Computed values

Formula, Space group, Functional, Cell volume per atom [Å³ per atom]
tetragonal RuNbO4, I4_1md, r2SCAN meta-GGA, 11.2
monoclinic Sr3Pd, P2_1/c, r²SCAN+rVV10, 38.8
orthorhombic ZrPt2, Pnma, r2SCAN meta-GGA, 17.1
triclinic U2V2O9(SeO4)2, P-1, r²SCAN+rVV10, 15.4
rhombohedral LiMgTiSbO6, R3, r2SCAN meta-GGA, 10.7
trigonal LiY6Al3Se14, P3, r2SCAN meta-GGA, 23.6
rhombohedral LuZn8Co15S32, R-3m, r2SCAN meta-GGA, 16.1
SrLaAlGeO6, P4mm, DFT (PBEsol), 10.9
trigonal MgZnBeTe3, P3_1, r²SCAN+rVV10, 27.7
cubic LiSbSe2, Fd-3m, r²SCAN+rVV10, 22.9
rhombohedral BiRhO3, R-3, HSE06 hybrid DFT, 16.8
orthorhombic Mg38GeO40, Cmmm, HSE06 hybrid DFT, 9.4
monoclinic CsAlSi2As4, P2, r2SCAN meta-GGA, 30.8
monoclinic AuSc31Se32S16, C2/m, r²SCANh, 23.3
monoclinic InGa3(BO3)4, C2/c, r²SCAN+rVV10, 9.3
tetragonal Cs2NiO2, I4/mmm, r²SCAN+rVV10, 25.4